Simulation summary

compound  symmetry  system  functional  remark  result
H3O⁺-assisted hydrolysis of Al(OH)2(H2O)–OAl(OH)2(H2O) (a cluster mimicking Al2O3) at the Al–O bond in water  -  reactants plus 3 explicit H2O, etchant conc. 1 M, hydrolysis route  PBE0-D3(BJ)/SMD//B3LYP-D4  this method missed its lab check; the change with temperature is unreliable; the metal has fewer neighbors than in many solids, so may react far more easily than its film; the metal may hold too few waters; ωB97M-V's barriers on metals are below measured ones; forms with a further bridge, which can be much lower, were left out  log10 of the reaction rate per bond in 1/s from the Eyring equation at 80 °C with 1 M etchant 5.1; log10 of the reaction rate per bond in 1/s from the Eyring equation at 160 °C with 1 M etchant 6.2
decomposition of adsorbed CC(O)CHC(CF3)O to adsorbed CHC(CF3)O and adsorbed CCO on the Ru(0001) surface  -  -  optB88-vdW//rev-vdW-DF2  the same calculation in rev-vdW-DF2 missed its lab check  forward barrier Ea,fwd, referenced to the adsorbed reactant 0.54 eV
abstraction reaction NiCl2 + CH3 → NiCl + CH3Cl in the gas phase  -  -  transition-state theory with Eckart tunneling on ωB97M-V//ωB97X-D3(BJ)  not checked against measurements; overstated, as the saddle lies below the reactants  log10 of the per-collision reaction probability at 100 °C in the high-pressure limit -0.1; log10 of the per-collision reaction probability at 200 °C in the high-pressure limit -0.5; log10 of the per-collision reaction probability at 300 °C in the high-pressure limit -0.9; log10 of the per-collision reaction probability at 400 °C in the high-pressure limit -1.3
amorphous SiO2 surface with an OH density of 4.1 nm⁻²  -  etch step (*O)SiF3 + HF(g) + HF(g) → *OH + HF(g) + SiF4(g) (HF breaking the last Si-O back bond, with a second HF as the proton's relay; once the site has reacted with 1 HF), initial bond lengths at one Si site: Si–F 1.56, 1.57, 1.57 Å, Si–O 1.59 Å, cell area 1.45 nm²  transition-state theory on ωB97M-V//r²SCAN+rVV10 with a CCSD(T) cluster correction  r2SCAN+rVV10 missed its lab check on barriers; one patch of a glass that a learned potential made; one site of one small amorphous model; the surface is metastable, as it has a lower form  lg(k/s⁻¹) at 25 °C, reactant already adsorbed -12.5; lg(k/s⁻¹) at 250 °C, reactant already adsorbed -2.0; lg(k/s⁻¹) at 600 °C, reactant already adsorbed 3.5
bare α-Al2O3(0001) slab  -  ordered monolayer of the alcohol C10H5F17O (R-OH → RO* + H*, R = 1H,1H,2H,2H-perfluorodecyl, H* on a surface anion), 2.56 × 10¹⁴ molecules/cm², 1 per cell  BEEF-vdW on rev-vdW-DF2 geometries  not checked against measurements  monolayer formation energy per molecule from the uncoated substrate and the vapor (negative values favorable) -2.33 eV
WF6 on chlorine-terminated monoclinic HfO2(-111) with terminal and bridging Cl densities of 2.3 and 6.9 per nm²  -  adsorbed as the whole molecule, 0.76 per square nanometre  r²SCAN+rVV10  -  closest-contact distance between adsorbate W and surface Cl atoms not bonded to each other 4.03 Å; largest W-F bond length change, adsorbed minus free molecule 0.008 Å
interfacial Cl in the Cu(111)/bcc-Ta(110) coincidence-lattice supercell  -  Γ = 1/0.78 atoms/nm², 14:10 interface supercell, twisted by 10.2°, Ta lattice strained 3.1% and -2.7%  r2SCAN  not checked against measurements; an idealized interface, with no sites tried inside the Ta  lowest segregation energy, referenced to a substitutional site in bulk Cu (negative values favour segregation) -1.04 eV
GaP  F-43m  Frank partial of vacancy type, (111) stacking fault bounded by 1/3⟨111⟩ partials running along ⟨110⟩, minimum-energy core found, arrayed dipoles with a core-to-core spacing of 17 Å  dielectric-dependent r²SCAN hybrid on r²SCAN geometries  the same calculation in HSE06 missed its lab check  HOMO position above bulk Ev, both cores considered, bulk bandgap 2.35 eV 0.26 eV; lowest empty electronic level of the two cores, referenced to the bulk Ev (Eg,bulk = 2.35 eV) 1.82 eV
amorphous MoO3 with 4.1 OH per nm² (a model of molybdenum's native oxide)  -  tetrakis(tert-butoxo)hafnium adsorbed, 1.46 nm² cell, gas at 10 Pa  transition-state theory on optB88-vdW//r²SCAN+rVV10  not checked against measurements; one patch of a glass that a learned potential made  log₁₀ of the equilibrium fractional surface coverage of the undissociated molecule at 250 °C, reactions excluded -5.4
the gas-phase abstraction VCl4 + H → VCl3 + HCl  -  -  ωB97M-V//ωB97X-D3(BJ)  this method missed its lab check on transition metals' reaction enthalpies  H(products) − H(reactants) at 298 K -163.1 kJ/mol; Gibbs free energy of reaction at 100 °C and 1 bar -180.4 kJ/mol; Gibbs free energy of reaction at 200 °C and 1 bar -184.7 kJ/mol; Gibbs free energy of reaction at 300 °C and 1 bar -188.6 kJ/mol; Gibbs free energy of reaction at 400 °C and 1 bar -192.3 kJ/mol
alpha-quartz GeO2  -  substitutional N impurity at the O site (N_{O}), charge 0, spin 1/2, about C1 symmetry, nucleus: N with 2 Ge at 1.82 to 1.83 Å, part of the defect and with the most spin  PBEsol on HSE06 geometries  the sign means little, as η is near 1  e²Qq/h (¹⁴N) 4.00 MHz
Zn in place of one Mo atom 4.1 Å below the Si-terminated Mo3Si(110) surface  -  -  rev-vdW-DF2  this method missed its lab check on pure metals  substitution energy E_sub (Zn on the Mo site, elemental solid reference states) 1.67 eV
Y-doped layered hexagonal Al0.67Sc0.33N (12.5% of cation sites, layers held flat)  -  zero external stress, random alloy modelled by one Al26Sc16Y6N48 SQS  LDA  not checked against measurements  unit-cell edge length a 3.487 Å; lattice constant c 4.365 Å
unsupported (-201) thin film of β-phase (C2/m) Ga2O3 with a thickness of 6 cation layers  -  indexed on a 12.2 × 3.0 × 5.8 Å cell, 2×1 cell, with 2 × (O replaced by NH) on each face per 45 Å² cell  one-shot HSE06 on r²SCAN+rVV10 orbitals and geometries  not checked against measurements; sensitive to the arrangement of H; the k-mesh can miss a band edge  depth of the bulk conduction band minimum below the mean vacuum level of the two faces 3.71 eV
SiBr3I_ads → SiBr2I_ads + Br_ads on silicon-terminated tetragonal MoSi2(112)  -  -  harmonic transition-state theory on r²SCAN+rVV10//rev-vdW-DF2  the same calculation in rev-vdW-DF2 missed its lab check on barriers  log10(k_rev/s⁻¹) at 300 °C, per site at unit coverages -1.6; log10 of the reaction probability per gas-surface collision at 300 °C 0.0
the reaction RhO(CH2CHCH2)* → RhO* + CH2CHCH2* on Rh(111)  -  -  rev-vdW-DF2  this method missed its lab check  forward barrier Ea,fwd, referenced to the adsorbed reactant 0.66 eV